With DFT (PBE), we obtain for rhombohedral ScBiAl₂O₆ (No. 146) (+0.8% uniaxial strain along [0001]) an average volume per atom of 10.8 A^3/atom.

With rigid-ion Morse (force field), we obtain for rhombohedral ZnSnO₃ (No. 155) (at 7.5 GPa) an average volume per atom of 10.7 A^3/atom.

With DFT (PBE), we obtain for CaPt5 (P6/mmm) a density of states within about 0.2 eV of the Fermi energy of 0.623 states/eV per atom.

With PBE+D3(BJ), we obtain for rhombohedral Li₂PNbS₆ (No. 146) (+1% uniaxial strain along [1-100]) a conduction-band effective mass of 1.39 m_e.